DFT results

PBEsol predicts that Ga₅N₃Sb₂ (space group R3m) has an average volume per atom of 16 A^3/atom.
PBEsol predicts that HfZr3Ge4Sb4 (space group I4mm) has an average volume per atom of 20 A^3/atom.